CH3NCH2 adsorbed on Al/Ru-terminated RuAl(110) / detailed balance with unit sticking on r²SCAN+rVV10//rev-vdW-DF2 (remark: the same calculation in rev-vdW-DF2 missed its lab check on binding energies; the slab's lower magnetic state isn't used) / log10(k_des/s⁻¹) at 200 °C: -4.8 / log10(k_des/s⁻¹) at 300 °C: -0.8 / log10(k_des/s⁻¹) at 400 °C: 1.9